With HSE06, we obtain for ordered Sn₀.₂₅Si₀.₇₅ (No. 8) a min. optical phonon freq. at Γ (imag. as negative) of 62.43 cm^-1.
Calculations on HfTiWSi₆ (No. 3) with AM05 yield an average volume per atom of 14.1 A^3/atom.